We ran r²SCAN+rVV10 on Cs2AgCeCl6 (Fm-3m) (remark: the magnetic order is undecided) and found that its net magnetic moment μ is 0.10 Bohr magnetons per atom. We ran PBEsol on Cs4PtAu3 (C2/m) and found that its net magnetic moment μ is 0.00 Bohr magnetons per atom. When CoH2 (Fm-3m) is calculated with r2SCAN, the net magnetic moment μ is 0.00 Bohr magnetons per atom. We ran r2SCAN on Rb2BaNb2O7 (C2/m) and found that its net magnetic moment μ is 0.00 Bohr magnetons per atom. We ran r²SCAN+rVV10 on BaAgH (Cmcm) and found that its net magnetic moment μ is 0.00 Bohr magnetons per atom. We ran r²SCAN+rVV10 on YAl2AsSe6 (P1) and found that its net magnetic moment μ is 0.00 Bohr magnetons per atom. We ran r²SCAN+rVV10 on IrSeBr (F-43m) and found that its net magnetic moment μ is 0.00 Bohr magnetons per atom. We ran PBEsol on LiRh3H8 (Pm-3m) and found that its net magnetic moment μ is 0.00 Bohr magnetons per atom. We ran r2SCAN on SrAcTl2 (Fm-3m) and found that its net magnetic moment μ is 0.00 Bohr magnetons per atom. When LiPdCu4 (P4/mmm) is calculated with r2SCAN, the net magnetic moment μ is 0.00 Bohr magnetons per atom. When AgTcO4 (silver pertechnetate) (Pmn21) is calculated with PBEsol, the net magnetic moment μ is 0.00 Bohr magnetons per atom. We ran r2SCAN on ThHf2 (P6/mmm) and found that its net magnetic moment μ is 0.00 Bohr magnetons per atom.